Computed values

V2Mo2Os (R-3m)
functional: r²SCAN
mass density: 11.29 g/cm³
cohesive energy of the solid: 5.99 eV per atom
DOS at the Fermi level: 0.575 per eV per atom

lutetium iridium boride LuIr3B2 (P6/mmm)
functional: r²SCAN
mass density: 16.25 g/cm³
E_hull (compound itself excluded from the hull): 5 meV per atom
cohesive energy of the solid: 7.08 eV per atom
DOS at the Fermi level: 0.30 per eV per atom

magnesium nickel titanium oxide MgNiTi2O6 (R3)
functional: r2SCAN+U
mass density: 4.48 g/cm³
E_hull (compound itself excluded from the hull): -3 meV per atom

rubidium sodium magnesium fluoride RbNa3Mg4F12 (Pmc21)
functional: r²SCAN
mass density: 3.35 g/cm³
E_hull (compound itself excluded from the hull): 21 meV per atom
cohesive energy of the solid: 4.57 eV per atom

silver niobium sulfide AgNbS2 (R-3m)
functional: r2SCAN+rVV10
mass density: 6.07 g/cm³
cohesive energy of the solid: 4.94 eV per atom
DOS at the Fermi level: 0.056 per eV per atom

CsAlGeTe3 (Cmcm)
functional: r2SCAN+rVV10
mass density: 4.92 g/cm³
E_hull (compound itself excluded from the hull): 42 meV per atom
cohesive energy of the solid: 3.33 eV per atom

intermetallic PbBi (P4/mmm)
functional: r²SCAN
mass density: 10.75 g/cm³
E_hull (compound itself excluded from the hull): 75 meV per atom
cohesive energy of the solid: 2.48 eV per atom
DOS at the Fermi level: 0.50 per eV per atom

lithium iridium antimonide Li2IrSb (F-43m)
functional: r²SCAN
mass density: 9.05 g/cm³
E_hull (compound itself excluded from the hull): 72 meV per atom
cohesive energy of the solid: 3.67 eV per atom
DOS at the Fermi level: 0.44 per eV per atom

rubidium magnesium aluminum fluoride RbMgAlF6 (Imma)
functional: r²SCAN
mass density: 3.37 g/cm³
E_hull (compound itself excluded from the hull): -20 meV per atom
cohesive energy of the solid: 4.99 eV per atom

SnGe2S3 (P3m1)
functional: r²SCAN
mass density: 3.69 g/cm³
E_hull (compound itself excluded from the hull): 125 meV per atom
cohesive energy of the solid: 3.56 eV per atom

Aurivillius-phase BaBi2Nb2O9
functional: r²SCAN
mass density: 7.67 g/cm³
E_hull (compound itself excluded from the hull): 21 meV per atom
cohesive energy of the solid: 5.67 eV per atom

LaTaON2 (Pmc21)
functional: r²SCAN
mass density: 9.06 g/cm³
E_hull (compound itself excluded from the hull): 11 meV per atom
cohesive energy of the solid: 7.10 eV per atom